{"formula": "SnTiSe(11-20) surface", "sg": "P3m1, No. 156", "case": "5.0 Å film", "xc": "DFT-PBE", "DOS within ~0.2 eV of EF [states/eV per atom]": 0.875}
{"formula": "gamma-lithium aluminum oxide(001) surface", "case": "6.3 Å film", "xc": "PW91", "remark": "doubtful: it includes the strain energy of another functional's geometry", "surface energy [J m-2]": 1.78}
{"formula": "GeSc2Se2S2", "sg": "Imm2, No. 44", "xc": "r²SCAN0", "remark": "doubtful: it includes the strain energy of another functional's geometry", "energy relative to the composition-weighted average of GeSc2Se4 and GeSc2S4 in their I-4m2 forms [meV/atom]": 12.17}
{"formula": "InCu2ScO4", "sg": "P-3m1, No. 164", "xc": "DFT (LDA)", "incompressibility [GPa]": 154}
{"formula": "ordered K0.5Na0.5H", "sg": "P4/mmm, No. 123", "xc": "DFT-PBE", "ΘD (elastic) [K]": 381.2}
{"formula": "NbTaAsP(010) surface", "sg": "Imm2, No. 44", "case": "10.2 Å film", "xc": "DFT-PBE", "remark": "doubtful: it includes the strain energy of another functional's geometry", "surface energy [J m-2]": 2.46}
{"formula": "GaAs (gallium(III) arsenide)", "case": "Te dopant on an As site, 1 in 16", "xc": "LAK", "calculated max. energy gap near EF [eV]": 0.808, "calculated E_gap (HOMO-LUMO) [eV]": 0.000, "experimental value": "undoped GaAs (sphalerite, F-43m): band gap 1.43 eV (at Γ)"}
{"formula": "ZrO2 (zirconium dioxide)", "sg": "P42/nmc, No. 137", "case": "(100) surface, 5.4 Å film", "xc": "DFT-PBEsol", "CBM depth below vacuum [eV]": 2.26, "experimental value": "ZrO2 (phase not stated): electron affinity 2.5 eV"}
{"formula": "L12 FePd3(111) surface", "case": "11.2 Å film", "xc": "DFT-PBE", "average nearest-neighbour interatomic distance [Å]": 2.671, "z_max − z_min of the slab's atomic positions [Å]": 9.001, "shortest interatomic distance d_min [Å]": 2.633}
{"formula": "ordered Sn0.5Si0.5O2", "sg": "P2, No. 3", "xc": "DFT-r2SCAN", "remark": "doubtful: it relaxed to a cell whose proportions differ from the given one's by over 8%", "V/N [A^3/atom]": 13.9}
{"formula": "Au2Rb2IBr5", "sg": "P1, No. 1", "xc": "DFT-PBEsol", "ρ [g/cm³]": 5.409, "average nearest-neighbour interatomic distance [Å]": 2.689, "unit-cell edge length a [Å]": 7.378, "b lattice parameter [Å]": 7.475, "c-axis lattice parameter [Å]": 8.058}
{"formula": "HfVSe4", "sg": "P2/m", "case": "sheet, 1 layer", "xc": "DFT-PBE", "calculated band gap [eV]": 0.00}